MoS2: monolayer MoS2 with 2 Mo and 1 Pd added, structure 20aa3c; PBEsol; E − E_start: -3.10 eV
GaN: GaN with 2 Mg, 1 O and 2 H added, and 2 Ga and 1 N removed, in charge state −1, structure 434a8d; PBEsol; E − E_start: -2.52 eV
Si: the Si(001) surface with 4 Cl and 2 Si added, structure 59091b; PBEsol; E − E_start: -1.69 eV
HfO2: polar orthorhombic HfO2 with 1 C and 1 Zr added, and 1 Hf and 2 O removed, in charge state +2, structure 357bd7; DFT (r2SCAN); E − E_start: -0.19 eV
MgO: MgO with 1 B and 2 H added, and 1 Mg removed, in charge state +1, structure f63771; PBEsol; E − E_start: 0.00 eV
InSe: monolayer InSe with 2 O added and 1 Se removed, structure c21247; PBEsol; E − E_start: 0.18 eV
Al2O3: α-Al2O3 with 1 Ga and 1 O added, and 1 Al removed, structure bb6ce8; PBEsol; E − E_start: -0.38 eV
Ru: the Ru(0001) surface with 3 C and 1 O added, structure b471b3; PBEsol; E − E_start: -0.15 eV